First-principles data

| crystal | space group | case | method | result |
|---|---|---|---|---|
| ZrTaRu | - | (110) film, about 11 Å thick | DFT (LDA) | work function 3.79 eV |
| Sc3AlN4 | P2/m | neutral Sc-on-Al antisite, 32-atom cell | HISS | theoretical widest gap near the Fermi level 1.761 eV; theoretical gap between filled and empty levels 1.761 eV |
| Pb$_{2}$CdSeTe$_{2}$ | Imm2 | - | r2SCAN+SOC | density of states within about 0.2 eV of the Fermi level 0.040 states/eV per atom |
| Ba4BiI5 | Immm | - | DFT (PBEsol) | formation energy -1.77 eV per atom |